Compound  Space group  System  Functional  E_surf [J/m²]
Li3AlGa2O6  Cm  (010) surface, 13.8 Å film  hybrid DFT (HSE06)  0.76
Cs2TiBr5I  I4mm  (100) surface, 7.7 Å film  DFT (PBEsol)  0.08